Crystal & Space group & System & Method & Remark & Result \\
\hline
La2ZnPtO6 & C2/m & Ga substituting for Zn, 1 in 4 & r2SCAN & - & substitution energy E$_{sub}$ 0.12 eV \\
Mg-Zn-Ga compound MgZnGa & No. 12 & neutral gallium vacancy (V$_\text{Ga}$), 24-atom simulation cell, with respect to the elemental phases & HSE06 & doubtful: it includes the strain energy of another functional's geometry & ΔE$_{f}$ 0.24 eV \\
iron aluminum silicide Fe$_{5}$Al$_{4}$Si & No. 123 & (110) slab, film 6.0 angstroms in thickness & r2SCAN & doubtful & electron work function 4.63 eV \\
K2MgH4Cr2O10 & P-1 & Br substituting for O (site 3 of 5), 1 in 20 & PBEsol & - & lattice parameter a 5.725 Å; cell parameter along the b axis 6.443 Å; lattice constant c 7.534 Å; average nearest-neighbor distance at the 3-coordinate dopant site 2.402 Å; relative change in volume per atom 4.354 % \\